Computed values

At the PBEsol level, orthorhombic LaCo2Pt2Si (No. 65) shows an average distance between Co and its 8 nearest neighbours of 2.558 Å.
At the r²SCAN+rVV10 level, Co_Al in α-AgAlO2 (1/16 substitution) shows a ΔE_sub of 4.72 eV.
According to r2SCAN, Cd_Mn in cubic MnCo2Ge (No. 225) (1/8 substitution) has a ΔE_sub of 2.86 eV.
According to HSE06, a monoclinic Ba3Si2As4(001) slab (No. 15) (d_slab = 9.7 Å) has a CBM depth below vacuum of 2.71 eV.